First-principles data

BaRhAgAs2 (space group I-4m2) was studied in PBE (remark: doubtful), where its unit-cell parameter c equals 11.70 Å.
In the lab, unstrained Zr2Fe (Al2Cu type, I4/mcm) shows a = 6.385, c = 5.596 Å. Within r2SCAN, Zr2Fe (space group I4/mcm) (+1% uniaxial strain along [100]) is found to have a unit-cell parameter c of 5.742 Å, a mass per unit volume of 7.092 g cm⁻³, an average nearest-neighbor distance of 2.687 Å, a shortest bond length from Zr to its first coordination sphere of 2.687 Å, a longest Zr–neighbour distance in the first coordination sphere of 2.713 Å and an avg. transverse strain εT of -0.409 %.
In the lab, unstrained MoP (P-6m2) shows a density of 7.5 g/cm³. In the lab, unstrained MoP (WC type, hexagonal, P-6m2) shows a = 3.23, c = 3.207 Å. MoP (space group P-6m2) (-1% biaxial strain in the (10-10) plane) was studied in PBE, where its unit-cell parameter c equals 3.163 Å, its mass per unit volume equals 7.338 g cm⁻³, its average nearest-neighbor distance equals 2.446 Å, its shortest bond length from Mo to its first coordination sphere equals 2.446 Å, its longest Mo–neighbour distance in the first coordination sphere equals 2.454 Å and its lattice strain perpendicular to the (10-10) planes equals 0.814 %.
monoclinic caustic soda (uniaxial [100] strain of -3%) was studied in PBE (remark: doubtful), where its unit-cell parameter c equals 6.021 Å.